First-principles data

Y4Zn3In (R-3m) / r2SCAN / G: 37 GPa / modulus of elasticity in tension: 94 GPa